{"formula": "RbCsO₆Cl₂", "sg": "R3m", "xc": "PBE", "theoretical density [g/cm^3]": 3.048, "mean nearest-neighbour (NN) spacing [Å]": 1.840, "lattice constant a [Å]": 6.238, "average nearest-neighbor distance around Rb (CN = 9) [Å]": 3.191, "average nearest-neighbor distance around Cs (CN = 9) [Å]": 3.258}
{"formula": "ZrHfCo₄Ge₄", "sg": "Cmmm", "xc": "PBEsol", "theoretical density [g/cm^3]": 9.323, "mean nearest-neighbour (NN) spacing [Å]": 2.410, "lattice constant a [Å]": 5.339, "length of lattice vector b [Å]": 9.950, "c-axis length [Å]": 5.338, "average nearest-neighbor distance around Ge (CN = 5) [Å]": 2.307}
{"formula": "Hg4Zn2SeS2Te3", "sg": "Pm", "xc": "PBEsol", "theoretical density [g/cm^3]": 7.178, "mean nearest-neighbour (NN) spacing [Å]": 2.546, "lattice constant a [Å]": 7.408, "length of lattice vector b [Å]": 4.306, "c-axis length [Å]": 10.58, "interaxial angle β in the conventional cell [degrees]": 90.32}
{"formula": "Ni₂CoRh₃", "sg": "R32", "xc": "PBEsol", "theoretical density [g/cm^3]": 10.94, "mean nearest-neighbour (NN) spacing [Å]": 2.558, "lattice constant a [Å]": 4.536, "c-axis length [Å]": 12.40, "average nearest-neighbor distance around Co (CN = 12) [Å]": 2.590, "average nearest-neighbor distance around Ni (CN = 12) [Å]": 2.589}
{"formula": "AlAgSSe", "sg": "Cc", "xc": "PBE", "theoretical density [g/cm^3]": 4.371, "mean nearest-neighbour (NN) spacing [Å]": 2.385, "lattice constant a [Å]": 8.317, "length of lattice vector b [Å]": 8.329, "c-axis length [Å]": 6.752, "interaxial angle β in the conventional cell [degrees]": 127.0}
{"formula": "Co2NiPtSi8", "sg": "I4/mmm", "xc": "PBEsol", "theoretical density [g/cm^3]": 6.156, "mean nearest-neighbour (NN) spacing [Å]": 2.329, "lattice constant a [Å]": 5.424, "c-axis length [Å]": 10.93, "average nearest-neighbor distance around Ni (CN = 8) [Å]": 2.337, "average nearest-neighbor distance around Pt (CN = 8) [Å]": 2.458}
{"formula": "ordered Mo₀.₇₅W₀.₂₅O₂", "sg": "P6̄m2", "xc": "PBE+D3(BJ)", "theoretical density [g/cm^3]": 7.247, "mean nearest-neighbour (NN) spacing [Å]": 2.039, "lattice constant a [Å]": 2.819, "c-axis length [Å]": 19.97, "average nearest-neighbor distance around W (CN = 6) [Å]": 2.048, "average nearest-neighbor distance around Mo (CN = 6) [Å]": 2.037}
{"formula": "PbNi₄Hf₄Si₃", "sg": "P4̄3m", "xc": "PBEsol", "theoretical density [g/cm^3]": 10.42, "mean nearest-neighbour (NN) spacing [Å]": 2.492, "lattice constant a [Å]": 5.824, "average nearest-neighbor distance around Si (CN = 4) [Å]": 2.493, "average nearest-neighbor distance around Pb (CN = 4) [Å]": 2.613}
{"formula": "HfPt2Se3S2Te", "sg": "Cm", "xc": "r²SCAN+D3(BJ)", "theoretical density [g/cm^3]": 8.086, "mean nearest-neighbour (NN) spacing [Å]": 2.495, "lattice constant a [Å]": 18.55, "length of lattice vector b [Å]": 3.692, "c-axis length [Å]": 5.992, "interaxial angle β in the conventional cell [degrees]": 93.19}
{"formula": "PtFeCo3Ni3", "sg": "C2/m", "xc": "PBEsol", "theoretical density [g/cm^3]": 11.22, "mean nearest-neighbour (NN) spacing [Å]": 2.505, "lattice constant a [Å]": 7.111, "length of lattice vector b [Å]": 7.057, "c-axis length [Å]": 5.028, "interaxial angle β in the conventional cell [degrees]": 134.9}
{"formula": "tetragonal strontium zirconium trioxide", "xc": "r2SCAN", "theoretical density [g/cm^3]": 5.396, "mean nearest-neighbour (NN) spacing [Å]": 2.198, "lattice constant a [Å]": 5.778, "c-axis length [Å]": 8.365, "average nearest-neighbor distance around Zr (CN = 6) [Å]": 2.094, "lab value": "density 5.3 g/cm³ (tetragonal perovskite, 1173 K, theoretical density), a = 5.85, c = 8.295 Å (tetragonal, high-temperature form, above 900 C)"}
{"formula": "ordered AlAs₀.₂₅P₀.₇₅", "sg": "Pm", "xc": "PBE", "theoretical density [g/cm^3]": 2.574, "mean nearest-neighbour (NN) spacing [Å]": 2.357, "lattice constant a [Å]": 6.807, "length of lattice vector b [Å]": 3.931, "c-axis length [Å]": 7.024, "interaxial angle β in the conventional cell [degrees]": 108.8}